Formula & Symmetry & Method & Volume [Å³ per atom] \\
\hline
Mn₂Au₁₀AlIn & I4/mmm & MACE-MPA-0 (machine-learned potential) & 19 \\
Ti₂ZrMoSe₇Te & Pm & rev-vdW-DF2 & 23 \\
RbNaPb₂Sb₂ & Cm & PET-MAD-S 1.6+D3(BJ) (machine-learned potential) & 35 \\
BeZn₂Hg₂Te₅ & Pm & r2SCAN-L & 30 \\
ordered ZnSe₀.₅Te₀.₅ & P3m1 & PET-OMAD-S+D3(BJ) (machine-learned potential) & 24 \\
KNa₂P & Fm3̄m & HSE06 & 23 \\
Pt₅In & C2/m & PBEsol & 16 \\
Mg₂Cd₅HgS₈ & Fmm2 & vdW-DF2 & 27 \\
Hf₂TiSiGe & Cm & HSE06 & 18 \\
Ca₂MgTe₂S & Immm & r2SCAN & 28 \\
BaSeS & P2₁/m & MACE-MPA-0+D3(BJ) (machine-learned potential) & 30 \\
CaPS₃ & R3̄ & r2SCAN+D4 & 24 \\
Ti2Ta2Pt4Al5Cu3 & Fmm2 & PET-OMat-S (machine-learned potential) & 15 \\
MnPt₄Ni₅ & P4/m & SevenNet-l3i5 (machine-learned potential) & 13 \\
LaIrAl2 & Cmcm & PBEsol & 20 \\
MgYScPd₃ & I4/mmm & r2SCAN & 18 \\
Ta4Nb4Cr12Co3Ni & C2/m & SevenNet-l3i5 (machine-learned potential) & 14 \\
Sr2PdAl & R3m & PET-OMat-S (machine-learned potential) & 35 \\
nickel dioxide & R3̄m & r2SCAN+D3(BJ) & 10 \\
rubidium hexafluoroscandate & Fm3̄m & PBEsol & 20 \\
Al₂BN₃ & Amm2 & optPBE-vdW & 12 \\
Zn₃STe₂ & Imm2 & r2SCAN & 25 \\
CaPbSn2S4 & Imma & r2SCAN & 25 \\
ZrPd₂Cu & I4/mmm & r2SCAN+rVV10 & 15 \\
Cd₃Zn₂SeTe₄ & I4̄m2 & HSE06 & 31 \\
Cs₂AgCuBrCl₅ & Fmm2 & PBEsol & 27 \\
AuAlSeS & Cm & PBEsol+D3(BJ) & 20 \\
Sn2PtSe2S4 & Cm & rev-vdW-DF2 & 23 \\